First-principles data

Sn dissolved in dimolybdenum carbide (Pbcn) (chemical potentials bounded by the elemental phases or spontaneous vacancy formation, competing compounds not considered) was studied in RPBE on r2SCAN geometries (remark: the same calculation in r2SCAN missed its lab check; this route is in doubt), where its Q (V_Mo mechanism, equilibrium, Mo-rich, from the most stable site) equals 4.84 eV and its equilibrium activation energy for diffusion by the Mo vacancy mechanism, relative to its most stable site (C-rich limit) equals 4.57 eV. Dissolved La in MoC (P-6m2) (rich limits set by the pure elements or spontaneous vacancies, ignoring other compounds) was studied in RPBE on r2SCAN geometries (remark: the same calculation in r2SCAN missed its lab check; this route is in doubt), where its Q (V_Mo mechanism, equilibrium, Mo-rich, from the most stable site) equals 7.10 eV and its equilibrium activation energy for diffusion by the Mo vacancy mechanism, relative to its most stable site (C-rich limit) equals 6.73 eV.